{"compound": "Rb2AgVO4", "space_group": "Cmc2_1", "method": "PBE+U", "average volume per atom [Å³ per atom]": 20.1}
{"compound": "PtLiSi", "space_group": "F-43m", "method": "DFT-PBEsol", "average volume per atom [Å³ per atom]": 15.2}
{"compound": "Ni6Ge2P", "space_group": "P-62m", "system": "(0001) in-plane biaxial strain of -1%", "method": "DFT (LDA)", "average volume per atom [Å³ per atom]": 11.1}
{"compound": "LiAgCl2", "space_group": "P4/mmm", "method": "PET-OMat-S (machine-learned potential)", "average volume per atom [Å³ per atom]": 20.4}
{"compound": "ordered CdS0.5Se0.5", "space_group": "P4/mmm", "method": "DFT-PBE", "average volume per atom [Å³ per atom]": 22.0}
{"compound": "ordered InTe0.5Se0.5", "space_group": "R3m", "method": "MACE-MPA-0+D3(BJ) (machine-learned potential)", "average volume per atom [Å³ per atom]": 32.6}
{"compound": "Sc5InN6", "space_group": "C2/m", "system": "(100) in-plane biaxial strain of -0.5%", "method": "PET-OMat-S (machine-learned potential)", "average volume per atom [Å³ per atom]": 11.7}
{"compound": "Li2BiNbO6", "space_group": "R3", "system": "(10-10) in-plane biaxial strain of -1%", "method": "DFT-PBE", "average volume per atom [Å³ per atom]": 11.3}
{"compound": "NbMo3S4Se4", "space_group": "P3m1", "system": "(0001) in-plane biaxial strain of +3%", "method": "PBE+D3(BJ)", "average volume per atom [Å³ per atom]": 19.7}
{"compound": "SrCaAsI", "space_group": "Pmm2", "system": "(001) in-plane biaxial strain of -0.5%", "method": "DFT-r2SCAN", "average volume per atom [Å³ per atom]": 44.6}
{"compound": "ordered TiSi0.5Ge0.5", "space_group": "Pmmm", "method": "DFT (LDA)", "average volume per atom [Å³ per atom]": 14.5}
{"compound": "CdZn2O3", "space_group": "P6_3mc", "system": "+2.4% [0001] uniaxial strain", "method": "optB88-vdW", "average volume per atom [Å³ per atom]": 13.5}